With r²SCAN, we obtain for Zr3NiAs2 in Pnma a crystal density of 7.43 g/cm3, an energy above the convex hull of competing phases of 19 meV atom⁻¹, a cohesive energy E$_c$ of 5.62 eV atom⁻¹ and a DOS(E$_F$) of 0.53 per eV per atom.

With r²SCAN, we obtain for monoclinic Ti$_3$Ni$_7$ in C2/m, #12 a crystal density of 7.81 g/cm3, an energy above the convex hull of competing phases of 47 meV atom⁻¹, a cohesive energy E$_c$ of 5.07 eV atom⁻¹ and a DOS(E$_F$) of 0.55 per eV per atom.

With r²SCAN, we obtain for orthorhombic Ti$_2$PtN in Cmcm, #63 a crystal density of 10.02 g/cm3, an energy above the convex hull of competing phases of 22 meV atom⁻¹, a cohesive energy E$_c$ of 6.41 eV atom⁻¹ and a DOS(E$_F$) of 0.46 per eV per atom.

With r²SCAN+rVV10, we obtain for Rb2VO3 in Cmcm a crystal density of 4.47 g/cm3, an energy above the convex hull of competing phases of 17 meV atom⁻¹ and a cohesive energy E$_c$ of 4.88 eV atom⁻¹.

With r²SCAN, we obtain for orthorhombic PbIn$_2$S$_4$ in Pnma, #62 a crystal density of 5.93 g/cm3, an energy above the convex hull of competing phases of -4 meV atom⁻¹ and a cohesive energy E$_c$ of 3.52 eV atom⁻¹. When PbIn2S4 (monoclinic) is measured, the density is 5.23 g/cm³ (calculated from X-ray cell).

With r²SCAN+rVV10, we obtain for monoclinic Zn$_2$BeTe$_3$ in Cc, #9 a crystal density of 5.55 g/cm3, an energy above the convex hull of competing phases of 7 meV atom⁻¹ and a cohesive energy E$_c$ of 2.96 eV atom⁻¹.

Calculations on orthorhombic V$_4$Ni$_2$P$_3$ in Amm2, #38 with r²SCAN yield a crystal density of 6.39 g/cm3, an energy above the convex hull of competing phases of 12 meV atom⁻¹, a cohesive energy E$_c$ of 5.07 eV atom⁻¹ and a DOS(E$_F$) of 0.45 per eV per atom.

Calculations on tetragonal Ni$_4$CuZn$_3$ in I4/mmm, #139 with r²SCAN yield a crystal density of 9.02 g/cm3, an energy above the convex hull of competing phases of 9 meV atom⁻¹, a cohesive energy E$_c$ of 3.55 eV atom⁻¹ and a DOS(E$_F$) of 0.36 per eV per atom.

Calculations on orthorhombic Y$_3$Te$_2$ in Pnma, #62 with r²SCAN+rVV10 yield a crystal density of 6.12 g/cm3, an energy above the convex hull of competing phases of -7 meV atom⁻¹, a cohesive energy E$_c$ of 4.89 eV atom⁻¹ and a DOS(E$_F$) of 0.38 per eV per atom.

With r²SCAN, we obtain for ZnIn2GeN4 in Pc a crystal density of 6.60 g/cm3, an energy above the convex hull of competing phases of 16 meV atom⁻¹ and a cohesive energy E$_c$ of 3.86 eV atom⁻¹.

Calculations on orthorhombic Ho$_2$ZnS$_4$ in Pnma, #62 with r²SCAN yield a crystal density of 5.26 g/cm3 and an energy above the convex hull of competing phases of 16 meV atom⁻¹.

With r²SCAN, we obtain for Y3AgN in Pm-3m a crystal density of 5.87 g/cm3, an energy above the convex hull of competing phases of 71 meV atom⁻¹, a cohesive energy E$_c$ of 4.85 eV atom⁻¹ and a DOS(E$_F$) of 0.64 per eV per atom.